First-principles data

crystal & case & theory & remark & ΔE$_{B}$(O 1s, initial state) with respect to the pristine-film O average [eV] & initial-state O 1s core-level binding energy shift relative to the same atom in the defect-free structure [eV] \\
\hline
amorphous InGaZnO4 (cooled at 3 K/ps) & O atom (bonded to 1 In and 3 Zn; 2.84 Å from the defect) at interstitial H (charge -1; as a hydroxyl; nearest metals Ga at 2.4 Å, Zn at 2.5 Å, Zn at 2.6 Å, In at 2.7 Å and In at 2.8 Å) & r²SCAN & not checked against measurements; a learned potential made the glass; metals trap two of the electrons, and in HSE06 such forms are almost never as stable as charge +1; includes a lasting rearrangement of the glass; without the cell's charged background, about 0.2 eV higher per unit of positive charge; with the core hole its sign may differ & 0.35 & -0.02 \\